At the SevenNet-l3i5 (machine-learned potential) level, CdCu2Zn2Se5 (R3m) shows a bulk modulus of 55 GPa. At the DD-PBE0 level, Fr6Te2SeS (P3) shows a theoretical smallest direct gap of 3.079 eV. According to MACE-MPA-0 (machine-learned potential), SnSi6C (P-42m) ((001) in-plane biaxial strain of +2.4%, no out-of-plane cell relaxation) has an energy relative to the unstrained cell of 10.89 meV/atom and a mean in-plane stress, positive in tension of 3.644 GPa. At the PBEsol level, SrAg6F8 (R-3) (uniaxially strained by -1.5% along [1-100]) (remark: without LO-TO splitting) shows a highest zone-center phonon frequency of 355 cm⁻¹. At the r2SCAN+D3(BJ) level, Te2SbAsI2 (Pm) shows a highest zone-centre vibration of the computed cell of 201.0 cm⁻¹ and an energy of mixing from TeAsI and TeSbI in the P21/m structure of 6.162 meV/atom. According to PBEsol+D3(BJ), Mg2Zn2S3Se (Pm) has a volume of 21 Å³ per atom. At the LDA level, Ga4Te2SeS (R3m) shows a hole mass (harmonic mean over directions) of 0.149 m_e. According to PBEsol, CuSnAsSb (R3m) has a density of states within about 0.2 eV of the Fermi level of 0.471 states/eV per atom, a mean Fermi velocity of 5.594 10⁵ m/s, a shear modulus (Hill average) of 12.62 GPa, a Young's modulus (Hill average) of 35.18 GPa, an elastic constant C11 of 75.64 GPa and an elastic constant C12 of 51.72 GPa. According to r2SCAN+D3(BJ)-ATM, Cu5Ge (R32) (under biaxial strain of +1.6% in the (0001) plane) has a density of states within about 0.2 eV of the Fermi level of 0.293 states/eV per atom, an energy relative to the unstrained cell of 5.171 meV/atom and a mean in-plane stress, positive in tension of 4.143 GPa. According to r2SCAN+D3(BJ), CdGaAlSTe3 (P1) has a mean electronic relative permittivity of 7.068 and a long-wavelength refractive index (mean over directions) of 2.659. According to HSE06, TiGa2Al (I4/mmm) (remark: without LO-TO splitting) has a highest zone-center phonon frequency of 363 cm⁻¹. According to r2SCAN, Ta3Mo3Al2C4 (P-3m1) has a formation energy of -0.4 eV per atom. According to CHGNet 0.3.0 (machine-learned potential), SrAg5 (P6/mmm) ((11-20) in-plane biaxial strain of +3%, no out-of-plane cell relaxation) has an energy relative to the unstrained cell of 12.18 meV/atom and a mean in-plane stress, positive in tension of 2.680 GPa. At the HSEsol level, In3GaP2Sb2 (Cm) (at p = 2 GPa) shows a theoretical smallest direct gap of 0.382 eV. According to r2SCAN+D3(BJ), ZrP2O6F2 (P-3m1) (remark: without LO-TO splitting) has a highest zone-center phonon frequency of 1157 cm⁻¹. According to HSE06, Ti3Ta2NbW3Al3 (Imm2) has a transverse speed of sound in a polycrystal of 2.756 km/s and an elastic Debye temperature of 362.5 K. At the HSE06 level, LaNi (R-3m) shows a lowest optical phonon at the zone centre (negative if imaginary) of 26.50 cm⁻¹. At the HSE06 level, SnGe2SeS2 (Cm) shows a volume of 23 Å³ per atom. According to PBEsol, SrCoS2O8 (C2/m) has a volume of 13 Å³ per atom. According to r2SCAN+SOC, Au4ZrS4 (I-42m) has a volume of 22 Å³ per atom. At the PBEsol level, Mg3Pd2PtGa3 (P-62m) shows a theoretical band gap of 0.0 eV. According to PET-MAD-S 1.6 (machine-learned potential), Hf2ZnGa3 (R-3m) has a bulk modulus of 110 GPa. According to OFR2, HfFe5 (F-43m) has a net magnetic moment of 1.8 μB per atom. According to optB88-vdW, Na8Se3S (Pm-3m) has a theoretical band gap of 2.2 eV. At the LDA level, Sb4Se4Br3Cl (Cm) (remark: without LO-TO splitting) shows a highest zone-center phonon frequency of 228 cm⁻¹. According to PBEsol, Mg2PbHgTe4 (P3m1) has a volume of 36 Å³ per atom. According to r2SCAN, MgAlPSe (R3m) has a volume of 23 Å³ per atom. According to LDA (VWN), SnPtS2Te2 (P3m1) has a density of states within about 0.2 eV of the Fermi level of 0.414 states/eV per atom. At the WC level, barium monosilicide (Pnma) shows a density of states within about 0.4 eV of the Fermi level of 0.483 states/eV per atom. At the PBEsol level, Ta2AlC (R3m) (at the lattice parameters of Ta2InC) shows a lowest optical phonon at the zone centre (negative if imaginary) of 124.9 cm⁻¹. According to r2SCAN, Na2CaHfTe4 (P2/m) (-2.4% biaxial strain in the (001) plane, other dimensions held) has an energy relative to the unstrained cell of 9.798 meV/atom and a mean in-plane stress, positive in tension of -2.251 GPa. According to HSE06, LuZn2In (Fm-3m) has a density of states within about 0.2 eV of the Fermi level of 0.130 states/eV per atom, a shear modulus (Hill average) of 18.37 GPa, a Young's modulus (Hill average) of 50.17 GPa, an elastic constant C11 of 81.95 GPa, an elastic constant C12 of 52.20 GPa and an elastic constant C44 of 21.16 GPa.